Computed values

MgSiN2(100) (β-NaFeO2 type)–Cd(0001) interface | r2SCAN+rVV10 with HSE06 band edges | Φ_Bn 3.40 eV
MgGa2/4H-SiC(000-1) Schottky junction | r2SCAN with HSE06 band edges (remark: this method failed its lab check) | Φ_Bn 2.43 eV | Φ_Bp 0.71 eV
tetragonal HfO2(101)/TlBiS2(0001) | r2SCAN+rVV10 with HSE06 band edges | valence band offset E_v(HfO2) − E_v(TlBiS2) -3.75 eV
rhombohedral LaAlO3(01-12) grown on Pd(100) | r2SCAN+rVV10 (remark: this method missed its lab check) | zero-frequency relative permittivity of the film in the normal direction 26.2
TiAl(101) on Ta-ended TaN(0001) (ε-TaN structure) | r2SCAN+rVV10 | equilibrium interfacial distance d_0 2.22 Å
YMg(100) grown on LiNbO2(0001) | r2SCAN+rVV10 (remark: this method failed a lab check: work of separation) | interfacial work of separation 1.27 J/m2
ZrRu(110) grown on cubic LaAlO3(110) | r2SCAN+rVV10 | shortest interatomic distance across the interface 2.03 Å | interface dipole Δ 0.98 eV
SrIn2P2(0001) grown on hexagonal MoS2(0001) | r2SCAN+rVV10 | interfacial work of separation 0.56 J/m2 | shortest interatomic distance across the interface 2.71 Å | interface dipole Δ -0.70 eV
YScO3(110) grown on trigonal GeO2(10-10) | r2SCAN+rVV10 | shortest interatomic distance across the interface 1.73 Å
MgB2(10-11) grown on PbS(100) | r2SCAN+rVV10 (remark: this method failed a lab check: work of separation) | interfacial work of separation 1.36 J/m2
RhSi/Si(001) Schottky junction, with segregated Pt | r²SCAN | interfacial energy γ 0.99 J/m2
a-Sn0.6Ta0.4O2.2/GaN interface | dielectric-dependent PBE0 (remark: a learned potential made the glass) | calculated forbidden gap width of the dielectric 4.433 eV